* As1 Te1 (Fm-3m, No. 225): r2SCAN ρ 6.55 g/cm³, E_hull (compound itself excluded from the hull) 152 meV per atom, atomization energy per atom 2.42 eV/atom, density of states at the Fermi energy 0.48 per eV per atom
* Zn1 Zr3 (I4/mmm, No. 139): PBEsol ρ 7.11 g/cm³, E_hull (compound itself excluded from the hull) 12 meV per atom, density of states at the Fermi energy 0.55 per eV per atom
* Cu12 O16 P3 Pt1 (Cm, No. 8): r2SCAN ρ 5.78 g/cm³, E_hull (compound itself excluded from the hull) 180 meV per atom, atomization energy per atom 4.42 eV/atom, density of states at the Fermi energy 0.24 per eV per atom
* O31 Sn16 Te1 (Fmm2, No. 42), nonmagnetic calculation: r²SCANh ρ 6.98 g/cm³
* Pt5Al3 (Pbam): r2SCAN ρ 15.09 g/cm³, E_hull (compound itself excluded from the hull) -3 meV per atom, atomization energy per atom 5.86 eV/atom, density of states at the Fermi energy 0.29 per eV per atom [expt.: density = 15.342 g/cm³ (X-ray)]
* Au1 Hf1 Ni4 (F-43m, No. 216): r2SCAN ρ 13.17 g/cm³, E_hull (compound itself excluded from the hull) -87 meV per atom, atomization energy per atom 5.16 eV/atom, density of states at the Fermi energy 0.62 per eV per atom
* Al2 Te6 Zn3 (C2, No. 5): r²SCAN+rVV10 ρ 5.18 g/cm³, E_hull (compound itself excluded from the hull) 10 meV per atom, atomization energy per atom 3.02 eV/atom
* Li2PbO3 (lithium metaplumbate) (C2/c, No. 15): r2SCAN ρ 6.97 g/cm³, E_hull (compound itself excluded from the hull) -36 meV per atom, atomization energy per atom 4.00 eV/atom
* YPd2Ge (Pnma): r2SCAN ρ 8.53 g/cm³, E_hull (compound itself excluded from the hull) -14 meV per atom, atomization energy per atom 4.99 eV/atom, density of states at the Fermi energy 0.34 per eV per atom
* Ac (actinium) (Fm-3m, No. 225): r2SCAN ρ 8.15 g/cm³, atomization energy per atom 3.52 eV/atom, density of states at the Fermi energy 1.912 per eV per atom [expt.: Ac (fcc, Fm-3m): density = 10.1 g/cm³]
* La2Co3 (Cmce): r2SCAN ρ 7.56 g/cm³, E_hull (compound itself excluded from the hull) 37 meV per atom, atomization energy per atom 4.43 eV/atom, density of states at the Fermi energy 0.69 per eV per atom
* Hf1 O4 W1 (P2/c, No. 13): r²SCAN+rVV10 ρ 10.11 g/cm³, E_hull (compound itself excluded from the hull) 218 meV per atom, atomization energy per atom 7.20 eV/atom, density of states at the Fermi energy 0.02 per eV per atom
* Bi6 Nd4 Rh7 (Im-3m, No. 229): r2SCAN ρ 11.39 g/cm³, E_hull (compound itself excluded from the hull) -19 meV per atom, density of states at the Fermi energy 0.54 per eV per atom
* BaSi2O5 (barium disilicate) (Cmce, No. 64): r2SCAN ρ 5.08 g/cm³, E_hull (compound itself excluded from the hull) 159 meV per atom, atomization energy per atom 6.21 eV/atom [expt.: BaSi2O5 (sanbornite, Pnma): density = 3.77 g/cm³ (single crystal, calculated from X-ray cell)]
* Cu2ZnSnS4 (CZTS) (I-42m, No. 121): r2SCAN ρ 4.60 g/cm³, E_hull (compound itself excluded from the hull) 5 meV per atom, atomization energy per atom 3.61 eV/atom [expt.: density = 4.54 g/cm³ (kesterite, powder, measured density, not X-ray, direct density measurement)]
* In10 S21 Sn6 (P1, No. 1): r2SCAN ρ 4.91 g/cm³, E_hull (compound itself excluded from the hull) 21 meV per atom, atomization energy per atom 3.51 eV/atom [expt.: In10 S21 Sn6 (phase not stated): density = 5.12 g/cm³ (single crystal, experimental density)]
* B6 Ni21 Ti2 (Fm-3m, No. 225), nonmagnetic calculation: r2SCAN ρ 8.26 g/cm³, atomization energy per atom 5.33 eV/atom, density of states at the Fermi energy 0.695 per eV per atom
* rock-salt magnesium oxide: r2SCAN ρ 3.60 g/cm³, atomization energy per atom 5.25 eV/atom [expt.: density = 3.6 g/cm³ (periclase, cubic), cohesive energy = 239 kcal/mol]
* Co2 Ga3 Sc1 (P6/mmm, No. 191): PBEsol ρ 7.22 g/cm³, E_hull (compound itself excluded from the hull) 43 meV per atom, density of states at the Fermi energy 0.94 per eV per atom
* Hf1 O6 Ti2 (P2_1/c, No. 14), nonmagnetic calculation: r2SCAN ρ 5.96 g/cm³, atomization energy per atom 7.10 eV/atom
* MgTe (magnesium telluride) (Fm-3m, No. 225): r²SCAN+rVV10 ρ 4.85 g/cm³, E_hull (compound itself excluded from the hull) 36 meV per atom, atomization energy per atom 3.15 eV/atom [expt.: MgTe (phase not stated): cohesive energy = 571 kJ/mol (heats of formation); MgTe (wurtzite, P63mc): density = 3.86 g/cm³ (calculated (X-ray) density)]
* Cs2 F7 W1 (C2/c, No. 15): r²SCAN+U ρ 5.17 g/cm³, E_hull (compound itself excluded from the hull) -13 meV per atom
* PtIn2 (Fm-3m): r2SCAN ρ 10.74 g/cm³, E_hull (compound itself excluded from the hull) -51 meV per atom, atomization energy per atom 4.09 eV/atom, density of states at the Fermi energy 0.37 per eV per atom [expt.: density = 10.94 g/cm³ (damiaoite)]
* MgAg6Al3 (P21/m): r2SCAN ρ 7.49 g/cm³, E_hull (compound itself excluded from the hull) 27 meV per atom, atomization energy per atom 3.04 eV/atom, density of states at the Fermi energy 0.22 per eV per atom